Computed values

Formula; Symmetry; Functional; Result
AgPd2S3; P-3m1; r2SCAN; "in-plane (ab) hole effective mass 0.70 m₀; c-axis hole effective mass 0.99 m₀"
Ca5MgTe6; C2/m; r2SCAN+rVV10; "effective hole mass 3° away from the [101] direction 0.61 m₀; effective hole mass 3° away from the [10−1] direction 0.65 m₀; m_h* (∥ b) 0.66 m₀"
K3NaW2O8; C2/c; r2SCAN; "hole effective mass at 3° from the a* axis 8.1 m₀; m_h* (∥ b) 10 m₀"
NiScAlO4; Imma; r2SCAN+U; "hole effective mass along a 0.75 m₀; m_h* (∥ b) 4.6 m₀"
TlCoVCl6; C2; r2SCAN+U+rVV10; "effective hole mass 2° away from the [10−1] direction 5.2 m₀; m_h* (∥ b) 12 m₀; effective hole mass 8° away from the [101] direction 20 m₀"
AuCrS4; P2/m; r2SCAN; "m_h* (4° from a) 0.41 m₀; m_h* (∥ b) 0.64 m₀; hole eff. mass (4° from ab-plane normal) 0.95 m₀"
C13H10BrN3O; P-1; r2SCAN+rVV10; "hole effective mass at 16° from the a* axis 4.4 m₀; hole effective mass m_h* at 16° from [010] 7.9 m₀"
4H-SrMnO3; P63/mmc; r2SCAN+U; "in-plane (ab) hole effective mass 1.4 m₀; c-axis hole effective mass 2.7 m₀"
Li3RaSb2; C2/m; r2SCAN+rVV10; "m_h* (∥ b) 0.28 m₀; c-axis hole effective mass 0.66 m₀; m_h* normal to the bc plane 4.5 m₀"
Rb2Ca(SeO3)2; R-3m; r2SCAN+rVV10; "in-plane (ab) hole effective mass 2.7 m₀; c-axis hole effective mass 0.88 m₀"
Bi4MgO8; P1; r2SCAN; "effective hole mass 10° away from the [011] direction 0.46 m₀; effective hole mass 15° away from the [01−1] direction 2.3 m₀; hole effective mass at 8° from the a* axis 7.5 m₀"
CsLiSO4; P21/c; r2SCAN; "m_h* (∥ b) 7.7 m₀; m* of holes at 2° from the c-axis 25 m₀; hole effective mass at 2° from the a* axis 32 m₀"
ZnNiCoF6; P-31c; r2SCAN+U; "in-plane (ab) hole effective mass 17 m₀; c-axis hole effective mass 21 m₀"
NbMoO4; Cmmm; r2SCAN+U; "m_h* (∥ b) 1.1 m₀; hole effective mass along a 3.3 m₀; c-axis hole effective mass 3.4 m₀"
C4H10N4O2; P-1; r2SCAN+rVV10; "hole effective mass m_h* at 6° from the b* axis 2.8 m₀; m_h* (4° from a) 15 m₀"
VCl4; P-1; r2SCAN+U+rVV10; "effective hole mass 17° away from the [1−10] direction 4.6 m₀; effective hole mass 25° away from the [10−1] direction 9.8 m₀; effective hole mass 13° away from the [111] direction 17 m₀"
K2PuBr6; C2/m; r2SCAN+rVV10; "hole eff. mass (20° from ab-plane normal) 1.7 m₀; m_h* (∥ b) 6.2 m₀; m_h* (20° from a) 27 m₀"
C6H12Li2O12S2; P-1; r2SCAN+rVV10; effective hole mass 2° away from the [10−1] direction 3.9 m₀
K2MoO3S; C2/m; r2SCAN; "m_h* (∥ b) 1.7 m₀; effective hole mass 22° away from the [101] direction 7.3 m₀"
LaYGeCl2; P3m1; r2SCAN+rVV10; "in-plane (ab) hole effective mass 1.0 m₀; c-axis hole effective mass 19 m₀"
Y3SbS6; Cmc21; r2SCAN; "c-axis hole effective mass 1.2 m₀; m_h* (∥ b) 2.5 m₀; hole effective mass along a 3.2 m₀"
RbNaPtP2; Cmcm; r2SCAN; "c-axis hole effective mass 0.16 m₀; m_h* (∥ b) 3.2 m₀; hole effective mass along a 11 m₀"
BaCo2(PO4)2·H2O; C2; r2SCAN+U; "m_h* (∥ b) 16 m₀; hole effective mass at 3° from the a* axis 26 m₀"
C13H10N2O8; P-1; r2SCAN+rVV10; "hole effective mass m_h* at 12° from the b* axis 12 m₀; effective hole mass 10° away from the [101] direction 27 m₀"
C6H6CdN4O4; P-1; r2SCAN+rVV10; "effective hole mass 7° away from the [011] direction 4.1 m₀; effective hole mass 19° away from the [01−1] direction 7.2 m₀; hole effective mass at 8° from the a* axis 17 m₀"
BaHgGeSe4; Ama2; r2SCAN+rVV10; "m_h* (∥ b) 0.40 m₀; c-axis hole effective mass 1.1 m₀; hole effective mass along a 2.9 m₀"
BaCu2O4; I41/a; r2SCAN; "in-plane (ab) hole effective mass 7.5 m₀; c-axis hole effective mass 6.9 m₀"
BiO2; Pmc21; r2SCAN; "c-axis hole effective mass 2.0 m₀; hole effective mass along a 3.0 m₀"
BaCd2CoF8; P2/m; r2SCAN+U; "m* of holes at 4° from the c-axis 11 m₀; m_h* (∥ b) 16 m₀"
C18H26Mo4N6O14; P-1; r2SCAN+rVV10; "hole effective mass m_h* at 6° from [010] 12 m₀; m_h* (6° from a) 47 m₀"
Y2WO6; P2/c; r2SCAN; "m* of holes at 14° from the c-axis 4.8 m₀; m_h* (∥ b) 5.8 m₀; hole effective mass at 14° from the a* axis 6.7 m₀"
C3H7O5P; P21/c; r2SCAN+rVV10; "m_h* (2° from a) 5.9 m₀; m_h* (∥ b) 13 m₀; hole eff. mass (2° from ab-plane normal) 15 m₀"